compound & symmetry & functional & calculated direct gap E$_g$^dir [eV] \\
\hline
PbBiO$_2$I$_2$ & P4/mmm, no. 123 & HSE06 & 1.28 \\
Mg3SnI4 & P21/m & HSE06 & 0.69 \\